compound; symmetry; theory; remark; calculated energy gap [eV]; expt.
HfTeSe; #156; optB86b-vdW; -; 0.0; -
Ba3Sc4O9; R-3c; r²SCAN; -; 4.3; -
thortveitite-type indium germanate; #12; HSE06; -; 3.9; band gap 4.43 eV
LiMnVF6; P321; r2SCAN+U; -; 1.8; -
Mo2GaC MAX phase; P63/mmc; r²SCAN; -; 0.0; band gap 0 eV (MAX phase, a metal, no gap)
MgPtF6; R-3; DD-RSH-CAM with spin-orbit coupling; -; 8.3; -
Ca₅ZnO₆; #12; r2SCANh; -; 5.1; -
CsPb₁₂; #139; r²SCAN; -; 0.0; -
Ag₂ZnSiTe₄; #121; HSE06+D3; -; 1.1; -
CuHg₂GaTe₄; #121; HSE06; -; 0.6; -
Sr₂RhHfO₆; #14; HSE06; -; 1.3; -
Y6TeO12; R-3; HSE06; -; 5.0; -
In₅P₃Te₃; #25; r2SCANh; -; 0.4; -
Au₂SiO₃; #63; r²SCAN; -; 1.0; -
Gd3YO6; Ia-3; HSE06; -; 5.3; -
Ho₆WO₁₂; #148; HSE06; 4f levels left out; 4.5; -